r2SCAN predicts that BaCdNdPSe2 [Cmcm, orthorhombic] has a K_0 of 44 GPa.